First-principles data

Formula	Case	Method	Remark	Titanium 2p3/2 core-electron binding energy shift (ΔCEBE) from the same level in the substrate [eV]
bare TiN(100)	surface Ti atom (bonded to 5 N, and to S of the adsorbate; 0.1 Å below the adsorbate-free surface's top heavy atom) beside intact adsorbed HexSH, coverage 0.86 per nm²	RPBE ΔSCF on r2SCAN+rVV10 geometries	its lab check passed, but had no case like this	0.05
clean (001)-oriented C54 TiSi$_2$ surface	surface Ti atom (bonded to 8 Si, and to S of the adsorbate; level with the adsorbate-free surface's top heavy atom) beside intact adsorbed EtSH, coverage 0.64 per nm²	RPBE ΔSCF on r2SCAN+rVV10 geometries	its lab check passed, but had no case like this; the thin slab distorts; the surface is metastable, as it has a lower form	0.47